DFT results

(100) Na5H4F surface (C2/m), 9.7 Å film by MS-B86bl -> conduction band minimum below the vacuum level 1.56 eV
Ni-Pd-Pt compound Ni15PdPt16 (I4/mmm) by DFT-r2SCAN -> unit-cell parameter a 7.663 angstrom, c-axis length 14.46 angstrom
SrAgO2 (strontium silver oxide) (C2/m), Hg_Ag (10-fold site), 1 in 6 by DFT-HSE06 (remark: doubtful: it includes the strain energy of another functional's geometry) -> substitutional energy 0.23 eV
Sn2Ge3Te5 (Cm), (010) surface, 4.3 Å film by DFT-HSE06 -> calculated smallest direct gap 0.923 eV
CuBS2 (I-42d), Zr substituting for Cu, 1 in 10 by N12 (remark: doubtful: it includes the strain energy of another functional's geometry) -> substitutional energy 2.75 eV
C40 WSi2, Ru_Si, 5.56% Ru by DFT-r2SCAN -> calculated gap between the highest occupied and lowest unoccupied levels 0.000 eV
Fe2CrO5 (C2/c), neutral Fe vacancy, 48-atom cell by DFT-PBEsol -> mean density of states in a window of roughly ±0.4 eV centred on E_F 0.679 states/eV per atom, electron spin polarization in an energy window around E_F -0.60 %, total spin moment per cell 2.405 μB, largest on-site spin moment 1.969 μB
CdHgZn3Te5 (cadmium mercury zinc telluride) (P1) by DFT-HSE06 -> calculated largest E_g near the Fermi energy 1.443 eV, calculated gap between the highest occupied and lowest unoccupied levels 1.443 eV
Sr-Pt-Sn compound Sr2PtSn6 (P-3m1), (0001) slab, 12.0 Å film by DFT-r2SCAN -> mean NN distance 2.891 angstrom, geometric slab thickness excluding atomic radii 9.470 angstrom, minimum distance between any two atoms 2.678 angstrom
In3GaAl4Sb3As5 (Pm) by vdW-DF2 -> mixing energy relative to In3GaAl4Sb8 and In3GaAl4As8 in the Pm structure 17.36 meV/atom
BaAuIn2Si (barium gold indium silicide) (I4mm), V_Ba×, 25-atom cell, from the pure elements by DFT-PBEsol (remark: doubtful) -> ΔE_f 3.45 eV
Y-Rh-Ga-Sn compound Y3RhGa3Sn2, thin film exposing the (10-10) face, about 12 Å thick (on the ordered crystal's own axes), with Si for the outermost Sn by DFT-HSE06 -> calculated E_g 0.00 eV
Cs2PtP2 (Cmcm) by DD-RSH-CAM -> calculated largest E_g near the Fermi energy 2.244 eV, calculated gap between the highest occupied and lowest unoccupied levels 2.244 eV
Cs2BaSn2S4 (cesium barium tin sulfide) (C2/m), (010) slab, 6.2 Å film by DFT (LDA) -> IP 4.41 eV
Co-Ni-Cu compound Co7Ni2Cu (P3m1), Pd_Ni (site 2 of 2), 25% Pd by AM05 -> mean density of states in a window of roughly ±0.4 eV centred on E_F 0.964 states/eV per atom, electron spin polarization in an energy window around E_F -62.00 %, total spin moment per cell 25.36 μB, largest on-site spin moment 1.716 μB
Sr2Ni4GaGe (strontium nickel gallium germanide) (P2_1/m) by DFT-PBEsol -> ΔH_f -0.39 eV atom⁻¹
(110) La2AuP2O surface (C2/m), 11.9 Å film by r2SCAN+D3(BJ) -> γ_surf 1.40 J m⁻²
InNbO4 (indium niobium oxide) (Pnc2), Nb_i×, 24-atom cell, from the pure elements by DFT-HSE06 -> ΔE_f 2.78 eV
Hf5Zr2N7 (hafnium zirconium nitride) (I4/mmm), C_N (site 2 of 4), 7.14% C by DFT-r2SCAN -> unit-cell parameter a 3.217 angstrom, c-axis length 31.89 angstrom, ⟨d_NN⟩ (dopant site, 6-fold coordination) 2.266 angstrom, ΔV_atom/V_atom 0.573 %
Sr2ZnTe2F2 (P-4m2), Co_Zn, 1 in 4 by DFT-r2SCAN -> total spin moment per cell 3 μB, largest on-site spin moment 2.377 μB
Ag2CdGeS4 (Pna2_1), Au_Cd, 1 in 4 by DFT-HSE06 -> substitutional energy 2.57 eV
InBi (P-6m2), Sn substituting for In, 1 in 18 by DFT-HSE06 (remark: doubtful) -> substitutional energy 0.09 eV
MgVSiO5 (Cc), Si_V×, 32-atom cell, from the pure elements by SCAN (remark: doubtful: it includes the strain energy of another functional's geometry) -> ΔE_f -0.43 eV
IrCo (Pnma) by PET-OMat-S (machine-learned potential) -> volume per atom 12.7 Å³ per atom